La2Ni2Zn (No. 71) was studied in r2SCAN+rVV10, harmonic, where its softest cell-doubling zone-boundary phonon in r2SCAN (imaginary frequencies given as negative) equals 41 cm-1, its maximum Γ-point phonon frequency ω_max (r²SCAN, no non-analytic term correction) equals 185 cm-1, its lowest zone-center optical phonon frequency from r2SCAN (imaginary modes shown as negative) equals 87 cm-1, its mean vibrational frequency from the r²SCAN functional equals 106 cm-1, its zero-point energy (ZPE) calculated with r2SCAN equals 19.8 meV/atom and its upper edge divided by lower edge of the lowest-frequency gap in the r2SCAN phonon spectrum (set to 1 without a gap) equals 1.14.
Within r2SCAN+rVV10, harmonic, HgZn3Te4 (No. 31) is found to have a softest cell-doubling zone-boundary phonon in r2SCAN (imaginary frequencies given as negative) of 25 cm-1, a maximum Γ-point phonon frequency ω_max (r²SCAN, no non-analytic term correction) of 188 cm-1, a lowest zone-center optical phonon frequency from r2SCAN (imaginary modes shown as negative) of 26 cm-1, a mean vibrational frequency from the r²SCAN functional of 117 cm-1, a zero-point energy (ZPE) calculated with r2SCAN of 21.8 meV/atom and an upper edge divided by lower edge of the lowest-frequency gap in the r2SCAN phonon spectrum (set to 1 without a gap) of 1.13.